Computed values

| compound | system | method | remark | A(¹¹B) principal value (smallest in magnitude) [MHz] | boron-11 HFC principal value (second largest in magnitude) [MHz] | largest-magnitude principal value of A(¹¹B) [MHz] | core-polarization correction to the ¹¹B Fermi-contact hyperfine coupling [MHz] |
|---|---|---|---|---|---|---|---|
| hexagonal boron nitride | B-on-N antisite defect complexed with a N-on-B antisite defect, at the measured lattice, charge +1, spin 1/2, about Cs symmetry, nucleus: B with 2 N at 1.38 to 1.41 Å and 1 B at 1.69 Å, 2.41 Å from the atom with the most spin | HSE | in a test radical the isotropic part was over 25% off the all-electron value | -5.57 | -7.66 | -12.0 | -0.53 |